{"compound": "ZrF4", "system": "2D sheet", "method": "r2SCAN", "EA [eV]": 4.04}
{"compound": "Sn2As2Se5", "space_group": "#164", "system": "Br substitutional on Se (Br(Se)) (next to 3 As), 1 in 20", "method": "HSE06", "remark": "doubtful: the cells may differ in a second way, such as a distortion that only some of them made, so their differences needn't come from the stated change", "calculated largest gap near EF [eV]": 0.581}
{"compound": "TaMoReS6", "space_group": "#8", "method": "HSE06+D3", "calculated VBM–CBM gap [eV]": 1.15}
{"compound": "CoPt2(110) surface", "space_group": "#139", "system": "7.6 Å film", "method": "PBEsol+DMFT", "largest local d moment surviving at long times in the paramagnet [μB]": 1.841, "largest instantaneous d-shell magnetic moment [μB]": 2.008}
{"compound": "Ca2PdRh3Ge2P2", "space_group": "C2", "method": "BEEF-vdW", "enthalpy of formation [eV/atom]": -0.81}
{"compound": "Mg8SiSn3(111) surface", "space_group": "#221", "system": "11.5 Å film", "method": "HSE06", "γ_surf [J/m²]": 0.51}
{"compound": "NbZnGa(100) surface", "space_group": "#129", "system": "3.7 Å film", "method": "HSE06", "work function [eV]": 4.12}
{"compound": "Hf4ZrRh", "space_group": "#123", "method": "r2SCAN", "unit cell dimension a [Å]": 3.225, "c [Å]": 11.89, "ρ_calc [g/cm3]": 12.19, "average nearest-neighbor distance [Å]": 2.961, "minimum distance between any two atoms [Å]": 2.808}
{"compound": "Mg2Ni3In", "space_group": "#194", "system": "neutral Mg antisite on the In site (Mg(In)), 36-atom cell, from the pure elements", "method": "PBEsol", "E_form [eV]": 0.35}
{"compound": "PtPd8Zn2", "space_group": "C2/m", "system": "(100) surface, 6.7 Å film", "method": "r2SCAN", "average nearest-neighbor distance [Å]": 2.660, "slab thickness between the outermost nuclei [Å]": 5.913, "minimum distance between any two atoms [Å]": 2.626}
{"compound": "ZnNi2Se4", "space_group": "I41/amd", "method": "r2SCAN", "DOS near EF (about ±0.4 eV) [states/eV per atom]": 0.617}
{"compound": "rock-salt CrN", "space_group": "#225", "system": "Ge substitutional on Cr (Ge(Cr)), 1 in 16", "method": "AM05", "remark": "not the ground state", "DOS near EF (about ±0.4 eV) [states/eV per atom]": 0.866, "near-EF spin polarization [%]": 58.52, "total magnetization of the cell [μB]": 37.81, "maximum local spin moment [μB]": 2.486}
{"compound": "CaHfS3", "space_group": "Pnma", "system": "(100) surface, 3.5 Å film", "method": "r2SCAN", "calculated smallest direct gap [eV]": 0.811}
{"compound": "LiCaSb", "space_group": "Pnma", "system": "(001) surface, 8.2 Å film", "method": "PBEsol", "freestanding-film absorptance A(589 nm) [%]": 7.700, "freestanding-film absorptance A(193 nm) [%]": 8.610}
{"compound": "Yb3Si5", "space_group": "P31m", "system": "Ga substituting for Si (3-fold site), 1 in 15", "method": "r2SCAN+SOC", "remark": "doubtful: it includes the strain energy of another functional's geometry", "energy of substitution [eV]": 0.27}
{"compound": "Sr4IrAu", "space_group": "#123", "method": "LDA", "DOS near EF (about ±0.2 eV) [states/eV per atom]": 0.242}